DFT results

RhNiAl2 [P4/mmm], Si substituting for Al (site 1 of 2), 1 in 12
functional: r²SCAN
density of states within about 0.4 eV of the Fermi energy: 0.471 states/eV per atom

trigonal Y3Ir2NiAl3 [P31m], neutral interstitial Al, 27-atom cell
functional: HSE
density of states within about 0.4 eV of the Fermi energy: 0.409 states/eV per atom

monoclinic MnFeSi2 [P2_1]
functional: r²SCAN+rVV10
density of states within about 0.4 eV of the Fermi energy: 0.511 states/eV per atom
spin polarization P close to the Fermi level: -55.10 %
highest spin magnetic moment among all atomic sites: 2.048 μ_B

L12 TiRh3, Ti-site Ga, 1 in 8
functional: HSE
density of states within about 0.4 eV of the Fermi energy: 0.571 states/eV per atom

Zr3FeAl3Si2 [P-62m], Hf substituting for Zr, 16.7% Hf
functional: r²SCAN+rVV10+SOC
density of states within about 0.4 eV of the Fermi energy: 0.567 states/eV per atom

TiRuSi [Pnma], Sb substituting for Si, 25% Sb
functional: HSE
density of states within about 0.4 eV of the Fermi energy: 0.359 states/eV per atom

La4In2O [I4/mmm], neutral O vacancy, 35-atom cell
functional: GGA-PBEsol
density of states within about 0.4 eV of the Fermi energy: 1.023 states/eV per atom

tetragonal HfPt9Sn2 [P4/mmm]
functional: r²SCAN
density of states within about 0.4 eV of the Fermi energy: 0.293 states/eV per atom

tetragonal VCuGa2 [P4/mmm]
functional: AM05
density of states within about 0.4 eV of the Fermi energy: 0.441 states/eV per atom

orthorhombic SrCu2Al3 [Cmcm], neutral missing Sr atom, 24-atom cell
functional: r²SCAN+SOC
density of states within about 0.4 eV of the Fermi energy: 0.299 states/eV per atom

trigonal Ti3TaGa2C2 [P3m1], C-site Cl (next to 6 Ti), 1 in 8
functional: vdW-DF3-opt2
density of states within about 0.4 eV of the Fermi energy: 0.399 states/eV per atom

HfTiSe3Te [Pm], neutral Se vacancy (site 1 of 3), 24-atom cell
functional: r²SCAN
density of states within about 0.4 eV of the Fermi energy: 0.462 states/eV per atom

cubic ZrNbMn4 [F-43m], Nb-site Cr, 1 in 4
functional: N12
density of states within about 0.4 eV of the Fermi energy: 1.486 states/eV per atom
spin polarization P close to the Fermi level: 10.36 %
net spin magnetization integrated over the cell: 9.799 μ_B
highest spin magnetic moment among all atomic sites: 0.711 μ_B

monoclinic Ca3Ta3WN7Cl [Cm], close pair
functional: r²SCAN+SOC
density of states within about 0.4 eV of the Fermi energy: 0.346 states/eV per atom

BaPd4SnP2 [P4/mmm], neutral P-on-Sn antisite, 32-atom cell
functional: HSE
density of states within about 0.4 eV of the Fermi energy: 0.453 states/eV per atom

orthorhombic La2Au4GaGe3 [C222]
functional: r²SCAN+SOC
density of states within about 0.4 eV of the Fermi energy: 0.342 states/eV per atom

hexagonal Ti [P6/mmm]
functional: GGA-PBEsol
density of states within about 0.4 eV of the Fermi energy: 1.151 states/eV per atom

rhombohedral RhCo2NiAl4 [R-3m], Al-site Pb (8-fold site), 3.57% Pb
functional: GGA-PBEsol
density of states within about 0.4 eV of the Fermi energy: 0.507 states/eV per atom
spin polarization P close to the Fermi level: 0.70 %
net spin magnetization integrated over the cell: 9.213 μ_B
highest spin magnetic moment among all atomic sites: 0.541 μ_B

orthorhombic Ca2Ru2O7 [Imma], neutral interstitial Ca, 44-atom cell
functional: r²SCAN+D3(BJ)-ATM
density of states within about 0.4 eV of the Fermi energy: 0.219 states/eV per atom
spin polarization P close to the Fermi level: -44.10 %
net spin magnetization integrated over the cell: 16 μ_B
highest spin magnetic moment among all atomic sites: 1.679 μ_B

hexagonal LaMn3Ge2 [P6_3/mmc]
functional: DFT-LDA
density of states within about 0.4 eV of the Fermi energy: 1.037 states/eV per atom
spin polarization P close to the Fermi level: -41.08 %
highest spin magnetic moment among all atomic sites: 3.275 μ_B

tetragonal Ti4RuIr7Al4 [I4_1/amd], far pair
functional: SOGGA
density of states within about 0.4 eV of the Fermi energy: 0.311 states/eV per atom

tetragonal Hf2PtSi2 [P4/mbm], neutral missing Pt atom, 40-atom cell
functional: MS-B86bl
density of states within about 0.4 eV of the Fermi energy: 0.375 states/eV per atom

orthorhombic WRu6Al5 [Cmmm]
functional: r²SCAN
density of states within about 0.4 eV of the Fermi energy: 0.508 states/eV per atom

orthorhombic SrTcO3 [Imma], neutral H interstitial, 30-atom cell
functional: r²SCAN+D3(BJ)
density of states within about 0.4 eV of the Fermi energy: 0.570 states/eV per atom